* Hf2Sn2Se3S5 in Cm, no. 8: r2SCAN+D3(BJ) (remark: doubtful) hole conductivity effective mass (directional harmonic mean) 0.614 mₑ